optB88-vdW//rev-vdW-DF2 predicts that CH2C(O)O adsorbed on Ni(111) (remark: the same calculation in rev-vdW-DF2 missed its lab check) has a formation energy taking CH₄(g), H₂O(g) and H₂(g) as reference states of 2.43 eV.
r2SCAN+rVV10//rev-vdW-DF2 gives cyclic C(CH₃)N(CH₃)SiN(CH₃) adsorbed on the Ru(101̄1) surface (remark: the same calculation in rev-vdW-DF2 missed its lab check) a ΔE_form (ref. CH₄(g), NH₃(g), SiH₄(g), H₂(g)) of 1.31 eV.
r²SCAN predicts that a silicon vacancy near the interface between SiO₂ and Si(001) in model 3 (in Si, d = 2.0 Å from interface 2, site CN = 4 (Si), EF − EV(Si) = 0, referenced to Si) (remark: one site in one model; the defect moves or rebonds away from this site; includes a wider rearrangement of the stack; not converged with the cell's size; not checked against measurements) has a formation energy for a defect charge of 0 of 2.28 eV and a formation energy for a defect charge of -1 of 3.42 eV.
r²SCAN predicts that chlorine incorporated in place of oxygen in an amorphous oxide of In, Ga and Zn in the atomic ratio 1:1:4 (O position with first-shell Zn at 1.91, 1.92 Å and In at 2.08 Å in the undefected host, EF at the CB minimum, (1/2)Cl₂ and (1/2)O₂ as energy references) (remark: a learned potential made the glass; not checked against measurements; one site in one model) has an energy of formation for charge state +1 of 0.55 eV.
rev-vdW-DF2 gives CH3CCCCH3 adsorbed on Al-terminated RuAl(100) (remark: this method missed its lab check) a formation energy (reference species: CH₄(g), H₂(g)) of 5.38 eV.
HSE06 (relaxed in HSE06) predicts that a substitutional nitrogen impurity (N_O) in an amorphous oxide of Ga and Zn in the atomic ratio 5:1 (in place of an O atom that had three Ga neighbors at 1.86, 1.89 and 1.98 Å, Fermi level at the bottom of the conduction band, with 1/2 N₂ and 1/2 O₂ as references) (remark: a learned potential made the glass; not checked against measurements, and a related check on crystals missed; one site in one model; may include the glass's own relaxation) has an energy of formation for charge state +1 of 6.37 eV, an energy of formation for charge state 0 of 4.45 eV and an energy of formation for charge state -1 of 2.81 eV.
r2SCAN+rVV10//rev-vdW-DF2 gives CHNHC* on Ir(111) (remark: the same calculation in rev-vdW-DF2 missed its lab check) a formation energy taking CH₄(g), NH₃(g) and H₂(g) as reference states of 2.89 eV.
r2SCAN+rVV10//rev-vdW-DF2 gives Ti(CH₂)Cl₃ adsorbed on the Al-terminated Al₃Ti(110) surface (remark: the same calculation in rev-vdW-DF2 missed its lab check; some starts fell apart, so it may be short-lived) a formation energy relative to Ti(s), CH₄(g), HCl(g) and H₂(g) of -4.83 eV.
HISS gives oxygen interstitial (O_i) in a-In-Ga-Zn-O with In:Ga:Zn = 10:1:1 (at a site where it rests at charge 0 as a peroxide ion, with O bonded to In at 2.12 Å, Ga at 2.15 Å, and O bonded to In at 2.17 Å, In at 2.18 Å, Fermi level at the conduction band minimum, against ½O2) (remark: a learned potential made the glass; not checked against measurements, and a related check on crystals missed; one site in one model) an energy of formation for charge state 0 of 0.66 eV and an energy of formation for charge state -2 of -1.48 eV.
HSE gives chlorine interstitial (Cl_i) in a-In-Ga-Zn-O with In:Ga:Zn = 1:1:2 (site where it relaxes to chloride at q = -1, with Cl–Zn bonds of 2.29 and 2.46 Å, Fermi level at the CBM, referenced to ½Cl₂) (remark: a learned potential made the glass; not checked against measurements; one site in one model) an energy of formation for charge state -1 of -0.81 eV.
HSE predicts that an O vacancy near the interface of amorphous HfO2 on amorphous Al2O3 (0.3 Å into the amorphous Al2O3 from interface 2, at a site bonded to 1 Al + 2 Hf, Fermi level at the VBM of amorphous HfO2, against O2 molecules) (remark: one site in one model; the defect moves or rebonds away from this site; not converged with the cell's size; a lower structure may be missing; not checked against measurements) has a formation energy for a defect charge of +2 of -3.37 eV.
optB88-vdW//rev-vdW-DF2 gives Ta(N(CH3)2)2(NH) adsorbed on N-terminated ε-TaN(10-11) (remark: the same calculation in rev-vdW-DF2 missed its lab check) a formation energy relative to Ta(s), CH₄(g), NH₃(g) and H₂(g) of -1.35 eV.
RPBE//rev-vdW-DF2 predicts that HCO/δ-Ni₂Si(100) (Ni-terminated, axes b < a < c) (remark: the same calculation in rev-vdW-DF2 missed its lab check) has a formation energy taking CH₄(g), H₂O(g) and H₂(g) as reference states of 2.00 eV.
DD-PBE0 predicts that interstitial H in non-crystalline In₂O₃ (mean over sites, Fermi level at the conduction band minimum, against ½H₂) (remark: a learned potential made the glass; not checked against measurements) has an energy of formation for charge state +1 of -1.11 eV and an energy of formation at charge -1, taking only the hydride form for charge -1 of 1.24 eV.
rev-vdW-DF2 predicts that Pt(MeCp)(CH2)(CH3)2 adsorbed on Pt(111) (remark: this method missed its lab check) has an E_form (ref. Pt(s), CH₄(g), H₂(g)) of 7.26 eV.
optB88-vdW//rev-vdW-DF2 predicts that Rh(C₂H₄)(CO)₂ on Al/Rh-terminated RhAl(110) (remark: the same calculation in rev-vdW-DF2 missed its lab check) has a formation energy relative to Rh(s), CH₄(g), H₂O(g) and H₂(g) of 3.42 eV.
HSE predicts that nitrogen incorporated in place of oxygen in an amorphous oxide of In, Ga and Zn in the atomic ratio 4:2:3 (site average, EF at the conduction-band edge, referenced to ½N₂ and ½O₂) (remark: a learned potential made the glass; not checked against measurements, and a related check on crystals missed) has an energy of formation for charge state +1 of 5.49 eV and an energy of formation for charge state -1 of 3.99 eV.
r2SCAN+rVV10//rev-vdW-DF2 predicts that Sc(CH3NC(CH3)NCH2)(Me-amd)2 adsorbed on Sc/Si-terminated ScSi(010) (axes c < a < b) (Me-amd: N,N'-dimethylacetamidinate) (remark: the same calculation in rev-vdW-DF2 missed its lab check; the program warned about an electronic state) has a formation energy relative to Sc(s), CH₄(g), NH₃(g) and H₂(g) of 7.78 eV.
r2SCAN+rVV10//rev-vdW-DF2 predicts that atomic H adsorbed on Mo(110) precovered with 2.7 CH2CHCH2 per nm² (1.12 nm² cell) (remark: the same calculation in rev-vdW-DF2 missed its lab check on clean surfaces) has a formation energy relative to H₂(g) of -0.82 eV and a change in adsorption energy relative to the clean surface (positive = weaker binding) of -0.01 eV.
RPBE//rev-vdW-DF2 gives the Sc(CH₃CH(CH₂)CH₃)I2 adsorbate on the (Al,Sc)-terminated Al₃Sc(111) slab (remark: the same calculation in rev-vdW-DF2 missed its lab check) a formation energy relative to Sc(s), CH₄(g), HI(g) and H₂(g) of -1.13 eV.
DD-PBE0 gives fluorine incorporated in place of oxygen in an amorphous oxide of In, Ga and Zn in the atomic ratio 3:1:2 (n-type limit (EF at the CBM), ½F₂ and ½O₂ reservoirs, O site with pre-defect bonds to In of 2.08, 2.16, 2.20 and 2.28 Å) (remark: a learned potential made the glass; not checked against measurements; one site in one model) an energy of formation for charge state +1 of -0.22 eV and an energy of formation for charge state -1 of 0.35 eV.
r²SCAN predicts that oxygen interstitial (O_i) in a-InGaZnO₄ quenched at a rate of 3 K/ps (at a site where it rests at charge 0 as a peroxide ion, with O bonded to Zn at 1.97 Å, Ga at 2.11 Å, In at 2.29 Å, and O bonded to Zn at 2.08 Å, Zn at 2.14 Å, Fermi level at the conduction band minimum, against ½O2) (remark: a learned potential made the glass; not checked against measurements, and a related check on crystals missed; one site in one model; includes a lasting rearrangement of the glass) has an energy of formation for charge state 0 of 0.92 eV.
DD-PBE0 predicts that a substitutional fluorine impurity (F_O) in an amorphous oxide of Ga and Zn in the atomic ratio 1:5 (O site originally coordinated by Ga (1.80 Å) and two Zn (1.89, 1.98 Å), EF at the CBM, referenced to ½F₂ and ½O₂) (remark: a learned potential made the glass; not checked against measurements; one site in one model) has an energy of formation for charge state +1 of -0.14 eV.
RPBE//rev-vdW-DF2 predicts that HCO adsorbed on Mo/Si-terminated tetragonal MoSi2(110) (remark: the same calculation in rev-vdW-DF2 missed its lab check) has a formation energy taking CH₄(g), H₂O(g) and H₂(g) as reference states of 1.45 eV.
HSE gives Cl on O's site in amorphous In-Ga-Zn oxide (In:Ga:Zn = 5:1:3) (mean over sites, Fermi level at the conduction band minimum, against ½Cl2 and ½O2) (remark: a learned potential made the glass; not checked against measurements; some sites trap no further electrons) an energy of formation for charge state +1 of 1.42 eV.
RPBE//rev-vdW-DF2 gives AlH(CH3) adsorbed on Al-terminated θ-CuAl2(001) precovered with 2.2 acac per nm² (1.83 nm² cell, acac: acetylacetonate) (remark: the same calculation in rev-vdW-DF2 missed its lab check on clean surfaces; the surface itself rearranges; the layer has a lower arrangement that the search missed) a ΔEf vs. Al(s) and CH₄(g) of 0.72 eV.
r2SCAN+rVV10//rev-vdW-DF2 predicts that CH₂CHCH₂ on Co/Si-terminated CoSi(100) (remark: the same calculation in rev-vdW-DF2 missed its lab check; the slab's lower magnetic state isn't used) has a formation energy (reference species: CH₄(g), H₂(g)) of 2.02 eV.
HISS predicts that interstitial O in amorphous In-Ga-Zn oxide (In:Ga:Zn = 3:1:1) (at a site where it rests at charge 0 as a peroxide ion, with O bonded to Zn at 2.01 Å, Zn at 2.01 Å, Zn at 2.09 Å, and O bonded to Zn at 1.95 Å, In at 2.42 Å, Zn at 2.46 Å, Fermi level at the conduction band minimum, against ½O2) (remark: a learned potential made the glass; not checked against measurements, and a related check on crystals missed; a single hole may be bound too weakly; one site in one model) has an energy of formation for charge state -1 of 0.38 eV.
rev-vdW-DF2 gives CNH₂ adsorbed on the Al-terminated Al₃Ta(110) surface (remark: this method missed its lab check) a formation energy taking CH₄(g), NH₃(g) and H₂(g) as reference states of 2.03 eV.
r²SCAN predicts that interstitial H at the interfaces of SiO₂ with both polar surfaces of 4H-SiC (0.3 Å into the amorphous SiO2 from interface 2, the C face, (000-1), of 4H-SiC against SiO2, bonded to 1 C + 1 Si at charge +1, bonded to 1 Si at charge -1, Fermi level at the VBM of 4H-SiC, against H2 molecules) (remark: one site in one model; not checked against measurements) has a formation energy for a defect charge of +1 of 0.70 eV and a formation energy for a defect charge of 0 of 1.82 eV.
HISS gives self-trapped holes (a peroxide at charge +2) in amorphous In-Ga-Zn oxide (In:Ga:Zn = 2:1:1) (on atoms within a few Å of an O site at the top of the valence band, originally bonded to Ga at 1.88 Å, Zn at 1.88 Å, Zn at 1.91 Å, Fermi level at the conduction band minimum, against the perfect film) (remark: a learned potential made the glass; not checked against measurements, and a related check on crystals missed; one site in one model) an energy of formation for charge state +2 of 3.99 eV.
optB88-vdW//rev-vdW-DF2 predicts that CHCHCHC adsorbed on Rh(111) with an O precoverage of 6.0 nm⁻² (slab cell with a surface area of 1.01 nm²) (remark: the same calculation in rev-vdW-DF2 missed its lab check on clean surfaces) has a formation energy (reference species: CH₄(g), H₂(g)) of 4.64 eV and a change in adsorption energy relative to the clean surface (positive = weaker binding) of 0.76 eV.